the gas-phase ion-pair formation e⁻ + BBr2(SH) → BBr(SH)⁺ + Br⁻ + e⁻
functional: B2GP-PLYP-D3(BJ)//ωB97X-D3(BJ)
remark: not checked against measurements
thermochemical threshold at 0 K: 8.02 eV

gas-phase dissociative electron attachment e⁻ + Ni(MeCp)(allyl) → Ni(allyl) + MeCp⁻
functional: ωB97M-V//ωB97X-D3(BJ)
remark: not checked against measurements
thermochemical threshold at 0 K: 2.09 eV

gas-phase DI channel e⁻ + HO$_{2}$ → 2e⁻ + O$_{2}$⁺ + H, parent molecule: hydroperoxyl radical
functional: B2GP-PLYP-D3(BJ)//ωB97X-D3(BJ)
remark: not checked against measurements
thermochemical threshold at 0 K: 14.04 eV

gas-phase DI channel e⁻ + IrH$_{2}$F$_{2}$ → 2e⁻ + IrH$_{2}$F⁺ + F
functional: r2SCAN-D4//ωB97X-D3(BJ)
remark: not checked against measurements
thermochemical threshold at 0 K: 13.74 eV

gas-phase dissociative electron attachment e⁻ + SnMe2F2 → SnMeF2 + CH3⁻
functional: CCSD(T)//ωB97X-D3(BJ)
remark: not checked against measurements
thermochemical threshold at 0 K: 2.94 eV

gas-phase dissociative ionization e⁻ + SiMe(OH)3 → Si(OH)3⁺ + CH3 + 2 e⁻
functional: r2SCAN-D4//ωB97X-D3(BJ)
remark: not checked against measurements
thermochemical threshold at 0 K: 10.65 eV

O⁻ production by DEA to gas-phase CrO$_{2}$(OH) with CrO(OH) as the neutral fragment
functional: ωB97M-V//ωB97X-D3(BJ)
remark: not checked against measurements; unsure, as CCSD(T) disagrees
thermochemical threshold at 0 K: 2.90 eV

gas-phase dissociative electron attachment e⁻ + iPrNH2 → CH3CH(CH2)NH2⁻ + H, parent molecule: isopropylamine
functional: ωB97M-V//ωB97X-D3(BJ)
remark: not checked against measurements
thermochemical threshold at 0 K: 4.04 eV